First-principles data

At the r2SCAN+rVV10 level, a (21-1)-oriented OsSiTe surface (P2_1/c, No. 14) shows a surface energy γ of 1.45 J m⁻².